Simulation summary

formula & space group & system & method & remark & result \\
\hline
monoclinic Cu$_{2}$ZnSiS$_{2}$Se$_{2}$ & C2 & sulfur-site chlorine (Cl$_\text{S}$), 6.25% Cl doping & HSE06 & - & computed energy gap between occupied and unoccupied states 0.000 eV \\
stannite Cu2HgGeS4 & I-42m & As substituting for Hg, 1 in 4 & r²SCAN & - & computed energy gap between occupied and unoccupied states 0.000 eV \\
W3MoS2Te6 & Pmm2 & Sc substituting for W (site 3 of 3), 1 in 6 & LDA & - & computed energy gap between occupied and unoccupied states 0.000 eV \\
monoclinic ordered Hg$_{0.6}$Zn$_{0.4}$Te & Cm & tellurium-site bismuth (Bi$_\text{Te}$) (site 4 of 5), 1 in every 15 substituted & LDA & - & computed energy gap between occupied and unoccupied states 0.000 eV \\
chalcopyrite AgGaSe$_{2}$ & - & silver-site iridium (Ir$_\text{Ag}$), 1 in every 8 substituted & HSE06 & - & computed energy gap between occupied and unoccupied states 0.000 eV \\
KAuCl2 & P63/mmc & Te substituting for Cl, 1 in 16 & DD-r2SCANH & - & computed energy gap between occupied and unoccupied states 3.338 eV; total spin magnetic moment of the cell 1 μB; largest single-site spin moment (m$_{max}$) 0.588 μB \\
ilmenite-type ZnGeO$_{3}$ & - & zinc-site selenium (Se$_\text{Zn}$), 1 in every 8 substituted & HISS & - & computed energy gap between occupied and unoccupied states 3.357 eV \\
tetragonal Rb$_{2}$HgC$_{4}$N$_{4}$ & I4$_{1}$/amd & neutral oxygen interstitial (O$_\text{i}$), calculated in a cell of 44 atoms & DD-r2SCANH & - & computed energy gap between occupied and unoccupied states 7.628 eV; total spin magnetic moment of the cell 2 μB; largest single-site spin moment (m$_{max}$) 1.924 μB \\
trigonal Hf$_{2}$PtS$_{4}$Se$_{2}$ & P3m1 & selenium-site arsenic (As$_\text{Se}$) (next to 3 Hf), 12.5% As doping & r2SCAN+D3(BJ) & doubtful: the moment doesn't fit the electron count, so bands are partly filled on this k-mesh & computed energy gap between occupied and unoccupied states 0.000 eV \\
monoclinic Ga$_{6}$As$_{5}$Sb & Pm & gallium-site indium (In$_\text{Ga}$) (site 2 of 6), 1 in every 24 substituted & vdW-DF2 & - & computed energy gap between occupied and unoccupied states 0.086 eV \\
tetragonal GaAl$_{2}$N$_{3}$ & P4/nmm & neutral interstitial nitrogen (N$_\text{i}$), calculated in a cell of 48 atoms & HSE06 & - & computed energy gap between occupied and unoccupied states 0.000 eV \\
monoclinic ordered Sn$_{0.2}$Si$_{0.8}$ & C2/c & - & optB88-vdW & - & computed energy gap between occupied and unoccupied states 0.137 eV \\